{"formula": "C12H28Cl2CuN4O2", "sg": "P-1", "xc": "r²SCAN+rVV10", "absolute value of eQV_zz/h at the oxygen nucleus [MHz]": 11.4, "highest O NQR frequency [MHz]": 3.10, "principal component of the electric field gradient at the chlorine site [×10²¹ V/m²]": 9.81, "quadrupole asymmetry parameter for chlorine": 0.02, "absolute value of eQV_zz/h at the chlorine nucleus [MHz]": 19.4, "highest Cl NQR frequency [MHz]": 9.69}
{"formula": "CaLa2ZrAs4", "sg": "P2/m", "xc": "r²SCAN+rVV10", "absolute value of eQV_zz/h at the zirconium nucleus [MHz]": 15.5, "highest Zr NQR frequency [MHz]": 4.58}
{"formula": "ScCuAl5", "sg": "P4/mmm", "xc": "r2SCAN meta-GGA", "absolute value of eQV_zz/h at the copper nucleus [MHz]": 4.12, "highest Cu NQR frequency [MHz]": 2.06}
{"formula": "Y4Bi2N", "sg": "I4/mmm", "xc": "r²SCAN+rVV10", "absolute value of eQV_zz/h at the nitrogen nucleus [MHz]": 1.87, "highest N NQR frequency [MHz]": 1.40}
{"formula": "C22H16F6O2S2", "sg": "P-1", "xc": "r²SCAN+rVV10", "absolute value of eQV_zz/h at the sulfur nucleus [MHz]": 47.3, "highest S NQR frequency [MHz]": 25.2}
{"formula": "Mn3Cr2Si3O12 garnet", "xc": "r²SCAN+U", "absolute value of eQV_zz/h at the oxygen nucleus [MHz]": 3.47, "highest O NQR frequency [MHz]": 1.01}
{"formula": "KNaRuF6", "sg": "P-31c", "xc": "r2SCAN meta-GGA", "absolute value of eQV_zz/h at the sodium nucleus [MHz]": 1.58, "highest Na NQR frequency [MHz]": 0.792, "principal component of the electric field gradient at the ruthenium site [×10²¹ V/m²]": 25.6, "quadrupole asymmetry parameter for ruthenium": 0.06, "absolute value of eQV_zz/h at the ruthenium nucleus [MHz]": 284, "highest Ru NQR frequency [MHz]": 85.2}
{"formula": "Ba2Au3InSn4", "sg": "P-4m2", "xc": "r2SCAN meta-GGA", "absolute value of eQV_zz/h at the indium nucleus [MHz]": 191, "highest In NQR frequency [MHz]": 31.9}
{"formula": "CuSbAs2", "sg": "I-42d", "xc": "r²SCAN+rVV10", "absolute value of eQV_zz/h at the antimony nucleus [MHz]": 7.22, "highest Sb NQR frequency [MHz]": 2.16, "principal component of the electric field gradient at the arsenic site [×10²¹ V/m²]": -28.9, "quadrupole asymmetry parameter for arsenic": 0.42, "absolute value of eQV_zz/h at the arsenic nucleus [MHz]": 217, "highest As NQR frequency [MHz]": 112}
{"formula": "EuZrI6", "sg": "C2/c", "xc": "r²SCAN+rVV10", "absolute value of eQV_zz/h at the zirconium nucleus [MHz]": 5.18, "highest Zr NQR frequency [MHz]": 1.46}
{"formula": "Ca6AlSb2", "sg": "P-62m", "xc": "r²SCAN+rVV10", "absolute value of eQV_zz/h at the antimony nucleus [MHz]": 68.4, "highest Sb NQR frequency [MHz]": 20.5}
{"formula": "CuBe2Cl6", "sg": "C2/c", "xc": "r²SCAN+U+rVV10", "absolute value of eQV_zz/h at the beryllium nucleus [MHz]": 0.082, "highest Be NQR frequency [MHz]": 0.047}